First-principles data

formula, space group, method, net magnetic moment μ [Bohr magnetons per atom]
Ti2MgN3, P-3m1, DFT-PBEsol, 0.00
ReV2N3, P-6m2, DFT-r2SCAN, 0.00
Hf12CsB27, P6/mmm, DFT-r2SCAN, 0.00
ZrHf2Ge2C2, P-3m1, DFT-r2SCAN, 0.00